r²SCAN+U run on PtCr₂O₆ (Pnnm), at 600 K finished: median phonon MFP for thermal transport = 47 nm, κ-weighted median phonon speed = 3.3 km s⁻¹, median heat-carrier lifetime = 12 ps
r²SCAN run on BiZrO₄ (P-1), at 600 K finished: median phonon MFP for thermal transport = 8.7 nm, κ-weighted median phonon speed = 2.4 km s⁻¹, median heat-carrier lifetime = 3.3 ps